Computed values

HSE06 predicts that Ca substituting for Al adjacent to Ca substituting for Al in aluminum nitride (AlN) (charge 0, spin 1, about C1 symmetry, nucleus: Ca with 5 N at 2.16 to 2.70 Å, part of the defect, 2.27 Å from the atom with the most spin) (remark: the isotropic part lacks core polarization) has a principal ⁴³Ca hyperfine value (smallest in size) of -0.74 MHz, a principal ⁴³Ca hyperfine value (middle in size) of -2.19 MHz and a principal ⁴³Ca hyperfine value (largest in size) of -14.5 MHz.